Calculated properties

MoTaN2 [Pmm2, No. 25], Pmm2 site ordering, fraction of unlike pairs = 33% by DFT-LDA (remark: doubtful: it includes the strain energy of another functional's geometry) -> E_rel (reference: Pmm2 ordering, 17% unlike pairs) 0.739 meV per atom